V adatom on suspended graphene with a double vacancy in which 4 of the edge carbons are substituted by O by rev-vdW-DF2 on r²SCAN+rVV10 geometries (remark: not checked against measurements; leaving the opening costs more) => barrier to cross the sheet from its landing position 0.07 eV, penetration barrier through the sheet from the most stable site 1.45 eV
one Pd atom on free-standing monolayer h-BN with a single B vacancy, at 2% biaxial tension by r²SCAN+rVV10 (remark: not checked against measurements; leaving the opening costs more) => barrier to cross the sheet from its landing position 1.32 eV